DFT results

[r2SCAN meta-GGA] BaSrMgZnN in Pmmm, 1 + 1 superlattice: mean Sr–neighbor distance (2 nearest neighbors) = 2.704 Å